{"formula": "tetragonal K2ZrI4Br2", "sg": "I4/m", "xc": "TM", "computed min. direct gap [eV]": 2.046}